[r2SCAN meta-GGA] HgZnTe2 [P63mc], neutral Hg-on-Zn antisite, 32-atom cell, from the pure elements: defect formation energy = 0.70 eV
[DFT-LDA] D019 Mg3Sn(0001), 7.7 Å film: calculated band gap = 0.00 eV
[DFT (PBEsol)] tetragonal intermetallic La8SnPb5 [I-4, No. 82]: DOS near E_F (about ±0.4 eV) = 0.694 states/eV per atom, alloy formation enthalpy from the I-43d parent compounds La4Pb3 and La4Sn3 = -0.048 meV/atom
[DFT (PBEsol)] SnGeSe4, 2D sheet: E_vac − E_VBM = 5.73 eV
[PET-OMat-S (machine-learned potential)] tetragonal intermetallic AgCuSn(100) [I4/mmm, No. 139], 4.1 Å film: surface energy per unit area = 0.71 J/m²
[r2SCAN meta-GGA] MnSeO3 [Pnma], (100) surface, 12.0 Å film (remark: not the ground state): magnetic moment per atom = 1.00 μ_B/atom
[GFN1-xTB (tight binding)] Si3C [P3m1], O substituting for C, 1 in 9: DOS near E_F (about ±0.4 eV) = 0.170 states/eV per atom
[DFT (PBEsol)] trigonal intermetallic CoCu2 [P-3m1, No. 164]: DOS near E_F (about ±0.2 eV) = 0.797 states/eV per atom, mean Fermi velocity ⟨v_F⟩ = 3.918 10⁵ m/s, DOS spin polarization near E_F = -57.26 %, maximum atom-resolved spin moment = 1.601 Bohr magnetons